Computed values

According to LDA (VWN), Xe (P63/mmc) (at 6 GPa) has a calculated band gap of 6.16 eV. In the lab, Xe (solid) at ambient pressure shows a band gap of 9.28 eV (Wannier exciton series limit, exciton absorption spectra). At the r2SCAN+D3(BJ) level, alpha-PbO2-type germanium oxide shows a calculated band gap of 2.91 eV. When GeO2 (rutile, P42/mnm) is measured, the band gap is 4.68 eV.